Calculated properties

r2SCAN+rVV10 predicts that monoclinic Rb3Ho2YSe6 [C2/m] has a conduction-band effective mass along b of 0.46 m_0, an electron effective mass along [100] of 0.46 m_0 and a me* (⊥ ab) of 0.68 m_0.

r2SCAN+rVV10 gives triclinic C10H15Br2N3Zn [P-1] an electron effective mass m* along a direction tilted 24° from the reciprocal axis a* of 2.9 m_0, an effective electron mass at 15° to the [1−1−1] direction of 5.3 m_0 and an effective electron mass at 9° to the [01−1] direction of 7.6 m_0.

DFT (r2SCAN) predicts that monoclinic Rb2HfO2(OH)2 [C2/m] has an electron effective mass me* at 30° from the (001) normal of 0.44 m_0, an effective electron mass at 17° to the [10−1] direction of 0.48 m_0 and a conduction-band effective mass along b of 0.50 m_0.

r2SCAN+rVV10 predicts that monoclinic K(H2SeO3)(HSeO3) [P21/c] has an electron effective mass m* along a direction tilted 12° from the reciprocal axis a* of 1.7 m_0, an effective mass of electrons at an angle of 12° to the crystallographic c axis of 3.3 m_0 and a conduction-band effective mass along b of 6.2 m_0.

r2SCAN+U gives triclinic Ca3Mn2W2O12 [P1] an electron effective mass along [001] of 0.42 m_0 and a [1−10]-direction electron mass of 2.0 m_0.

DFT (r2SCAN) gives monoclinic Cu2GeS3 an effective mass of electrons at an angle of 8° to the crystallographic c axis of 0.13 m_0, a conduction-band effective mass along b of 0.18 m_0 and an electron effective mass m* along a direction tilted 8° from the reciprocal axis a* of 0.19 m_0.

r2SCAN+U+rVV10 gives trigonal RbNiInCl6 [P312] an electron mass m* in the basal (ab) plane of 29 m_0 and an electron effective mass along [001] of 26 m_0.

r2SCAN+rVV10 predicts that Hg3OCl2 [P-1] has an electron effective mass at 11° from the a axis of 0.67 m_0, an effective electron mass at 20° to the [1−10] direction of 2.1 m_0 and an electron effective mass me* at 5° from the (001) normal of 9.1 m_0.